Computed values

Sn5Se6 (C2/m)
functional: AM05
density of electronic states g(E) within roughly 0.4 eV on either side of the Fermi level: 0.422 states/eV per atom

Y-Ru-Ir compound YRuIr (Imma), (001) in-plane biaxial strain of -3%
functional: r2SCAN+SOC
atomic volume: 17.4 Å^3/atom